HfSiC2 (P3m1), neutral Si vacancy (V(Si)) (site 2 of 3), 36-atom cell, from the pure elements by r2SCAN meta-GGA (remark: doubtful: it includes the strain energy of another functional's geometry) → E_f 6.25 eV